Calculated properties

Compound  Space group  Functional  Result
Tl₂Pd₂US₄  C2/m, no. 12  r²SCAN  ⟨V$_{Bader}$⟩(Tl) 29.8 Å³; ⟨V$_{Bader}$⟩(Pd) 17.5 Å³; ⟨V$_{Bader}$⟩(U) 18.4 Å³; ⟨V$_{Bader}$⟩(S) 24.3 Å³
Zr3AuC2  P63/mmc  r²SCAN  intraband plasma frequency 3.48 eV; √⟨v_F²⟩ 3.84 ×10⁵ m/s; bulk resistivity × electron mean free path 17.9 ×10⁻¹⁶ Ω m²; lowest Drude plasma frequency 2.37 eV; largest principal plasma frequency 3.92 eV; ρλ product along the best axis 14.9 ×10⁻¹⁶ Ω m²